VCu3Ru5 (Imm2) by HSE06 => calculated bandgap energy 0.00 eV
TaRh (P4/mmm), (101) slab, film thickness 18.2 Å by HISS+SOC => calculated bandgap energy 0.00 eV; vs experimental value: bulk TaRh (phase not stated): band gap 0 eV (a metal, no gap)
Hf2PSe2 (R-3m), nanosheet, 1L by r2SCAN+D3(BJ) => calculated bandgap energy 0.00 eV
PtSi2 (Fm-3m) by TM => calculated bandgap energy 0.00 eV
Ta2Pd3 (I4/mmm), (110) slab, film thickness 6.0 Å by HSEsol => calculated bandgap energy 0.00 eV
RuPtP (F-43m) by HSE06 => calculated bandgap energy 0.00 eV
PbCO2Cl (C2/m), (110) slab, film thickness 4.1 Å by HSE12s => calculated bandgap energy 4.67 eV
ZrAg4, (001) thin film, thickness ≈ 14 Å, indexed as {110} in the underlying cubic cell, Au substituted for the outermost Ag by HSE12+SOC => calculated bandgap energy 0.00 eV
tetragonal BaMoO4 by r2SCAN+rVV10 => calculated bandgap energy 4.49 eV; vs experimental value: optical gap 4.3 eV (scheelite, powder, solid-state synthesis at 900 C, crystallite size 154 nm, UV-Vis absorption)
Hg3S2Se (Cmc21), (010) surface, 7.3 Å film by HSE06 => calculated bandgap energy 1.51 eV
Zr3Zn4In2 (C2/m), (010) surface, 6.6 Å film by PBEsol => calculated bandgap energy 0.00 eV
CrAs2 (C2/m), (100) surface, 3.8 Å film by PBEsol+DMFT => calculated bandgap energy 0.00 eV
SrCoNi2 (R-3m) by PBEsol+DMFT => calculated bandgap energy 0.00 eV
Co4Pt5Zn (P4/mmm), (110) slab, film thickness 3.8 Å by r2SCAN+rVV10 => calculated bandgap energy 0.00 eV
Ti2Ru3Ni2Al3 (P4mm) by optPBE-vdW => calculated bandgap energy 0.00 eV
SrPdSb (I41md), (100) surface, 6.7 Å film by HSE06 => calculated bandgap energy 0.00 eV